Computed values

HSE run on wurtzite ZnO (P63mc), Al on Zn's site next to Cl on O's site finished: binding energy E_b (Fermi level at the valence band maximum, positive means attraction) = -0.90 eV, binding energy E_b (Fermi level in the middle of the gap, positive means attraction) = -0.90 eV, binding energy E_b (Fermi level at the conduction band minimum, positive means attraction) = -0.90 eV, binding energy E_b (neutral defects, positive means attraction) = -0.90 eV
HSE run on Ba7Ir6O19 (C2/m), (201) surface, ending in BaO over Ir, from the bulk band edges finished: ionization energy = 4.49 eV
r²SCAN with HSE06 band edges run on Li5ReO6 (C2/m, monoclinic), hydrogen interstitial defect (H_i) (remark: further charges may be stable) finished: ZPL position for hole capture by a center of charge 0 = 2.58 eV, Franck–Condon relaxation energy on hole trapping by the 0 charge state = 0.95 eV, mean phonon energy ħω for hole capture at q = 0 = 84 meV, lower limit of the Huang-Rhys parameter for hole capture at q = 0 = 11.3, classical activation barrier to radiationless hole capture at a centre of charge 0 = 0.69 eV, PL band maximum ħω_max for radiative capture of a VBM hole in charge state 0 = 1.63 eV
HSE run on Ag5SiO4 (Pnnm), (010) surface, ending in O over 2 O, from the bulk band edges finished: electron affinity = 4.86 eV
HSE run on beta-gallium oxide (C2/m, monoclinic), carbon-magnesium pair (C_O–Mg_Ga) finished: E(−/0) - E_VBM = 3.36 eV, E_CBM - E(−/0) = 0.82 eV, E(2−/−) - E_VBM = 3.82 eV, E_CBM - E(2−/−) = 0.36 eV
r²SCAN run on GdCoC (P4_2/mmc, tetragonal), (001) surface plane, half a layer of Gd termination above CoC finished: workfunction = 2.64 eV
r²SCAN run on D022 NbAl3 (I4/mmm), (101) surface, ending in Al over Nb finished: workfunction = 4.36 eV
r²SCAN with HSE06 band edges run on chalcopyrite CuBSe2, silicon-on-boron substitution (Si_B), growth conditions giving the lowest defect formation energy finished: formation energy (E_F = E_g/2) = 1.75 eV